RuAs in Pnma, No. 62 by r²SCAN+rVV10 => crystal density 9.70 g/cm3, cohesive energy Ec 5.20 eV/atom, electronic DOS g(EF) 0.17 per eV per atom